Computed values

crystal  symmetry  functional  result
MnAg2Au  I4/mmm  r2SCAN  unsigned on-site spin magnetic moment (Mn, w/ SOC) 4.32 μ_B
Sr2PbPuO6  P21/c  r2SCAN+U  unsigned on-site spin magnetic moment (Pu, w/ SOC) 2.05 μ_B